Simulation summary

1. Cu2LiSi [Fm-3m]: r²SCAN optical absorption per unit volume of a small spherical particle in water between 400 and 700 nm 24 μm²/μm³, optical absorption per unit volume of a small spherical particle in water between 700 and 1350 nm 1.9 μm²/μm³
2. Ba4P2O [I4/mmm]: r2SCAN+rVV10 average net Bader charge per Ba atom 1.34 e, average net Bader charge per P atom -1.95 e, average net Bader charge per O atom -1.47 e
3. C10H8Cl2MnN2 [Pban]: r2SCAN+rVV10 hole eff. mass (c direction) 3.4 m_e, a-axis hole effective mass 40 m_e
4. CuKCs4Sb2 [R-3m]: r2SCAN+rVV10 shifted to the HSE06 gap RI (long-wavelength limit) 2.58, high-frequency relative permittivity 6.68, index of refraction at 589 nm 3.94, Δn (long-wavelength limit) 0.275, refractive-index anisotropy at 589 nm 1.837, direct optical absorption onset E_onset at 1 μm⁻¹ 1.85 eV